Simulation summary

We ran r2SCAN meta-GGA on AgCuSn4 in P4/mmm and found that its calculated electronic band gap is 0.00 eV.
When MgGa2Se2Te2 in C2 (+1% biaxial strain in the (100) plane) is calculated with DD-RSH-CAM, the calculated electronic band gap is 2.58 eV.
We ran r2SCAN meta-GGA on AlSc2O in P63/mmc and found that its calculated electronic band gap is 0.00 eV.
We ran AM05 on Bi6Ag3PtNi2 in R-3 (-0.5% isotropic strain within the (0001) plane) and found that its calculated electronic band gap is 0.00 eV.
When MgRbP in P4/nmm is calculated with CAM-B3LYP, the calculated electronic band gap is 4.92 eV.
We ran r2SCAN+D4+SOC on Cd2Zn3O5 in Cm (-1.2% uniaxial strain along [100]) and found that its calculated electronic band gap is 0.48 eV. In the lab, Cd0.4Zn0.6O (alloy, wurtzite, P63mc) shows an optical gap of 2.95 eV (direct, electrodeposited polycrystalline film, optical transmission).
When CdI2-type SiS2 is calculated with PBEsol+D3, the calculated electronic band gap is 1.23 eV.
We ran HISS+SOC on ScSr2SbO6 in I4/m and found that its calculated electronic band gap is 6.66 eV.